crystal  symmetry  system  method  remark  result
CrCoP2  P2_1/m  -  HSE06  -  density of states within about 0.2 eV of the Fermi energy 0.367 states/eV per atom
AlV3Nb2  P6_3/mmc  (10-10) surface, 4.2 Å thick  r²SCAN  -  density of states within about 0.2 eV of the Fermi energy 1.198 states/eV per atom
PuSbTe  P4/nmm  (100) surface, 6.4 Å thick  PBEsol  -  density of states within about 0.2 eV of the Fermi energy 3.181 states/eV per atom; electron spin polarization in an energy window around EF 80.26 %; largest single-site spin moment (m_max) 4.959 μB
Sr2RhZn  R3m  (11-20) surface, 6.5 Å film  BLYP  doubtful  density of states within about 0.2 eV of the Fermi energy 0.648 states/eV per atom